Calculated properties

indium gallium antimonide (InGa2Sb3) (I-4m2, #119); DFT-r2SCAN; ΔEf -0.21 eV/atom
SiS2-type beryllium dibromide, neutral Br self-interstitial (Br_{i}), 30-atom cell; PBE+D3(BJ); maximum change in position of a host atom 1.479 Å
platinum bismuth phosphide (Pt4Bi5P3) (R3, #146); DFT-HSE06; calculated Eg 0.00 eV
scandium aluminum gallium oxide (Sc2AlGaO6) (R3, #146); DFT (LDA) (remark: doubtful: it includes the strain energy of another functional's geometry); mixing energy relative to ScAlO3 and ScGaO3 in the R32 structure -2.947 meV atom⁻¹